Calculated properties

| Formula | Symmetry | Functional | Theoretical band gap [eV] |
|---|---|---|---|
| VSbO<sub>4</sub> | I4<sub>1</sub>md, #109 | HSE06 | 1.69 |